First-principles data

Q: What does PBEsol give for Sc₂HfAs₃ [I4/mmm, No. 139]?
A: The density of states within about 0.2 eV of the Fermi level is 0.278 states/eV per atom.